Crystal & Space group & System & Method & Remark & Distance from the Ca atom to its nearest neighbour, O (charge +2) [Å] & Displacement of the Ca atom from the lattice site (charge +2) [Å] & Distance from the Ca atom to its nearest neighbour, O (charge 0) [Å] & Displacement of the Ca atom from the lattice site (charge 0) [Å] \\
\hline
tetragonal barium metatitanate & #99 & Ca_Ba & r²SCAN & the perfect host is probably unstable at 0 K & 2.36 & 0.39 & 2.45 & 0.39 \\